Simulation summary

Task: estimate the GGA-PBEsol result for the (101) surface of tetragonal WSi₂ (14.8 Å thick).
Answer: electronic DOS in a window of about ±0.2 eV centered on the Fermi energy 0.370 states/eV per atom

Q: What does GGA-PBE give for a sheet of monoclinic TaTiS₂Se₂ (C2/m) (number of layers: 1)?
A: The electronic DOS in a window of about ±0.2 eV centered on the Fermi energy is 0.451 states/eV per atom.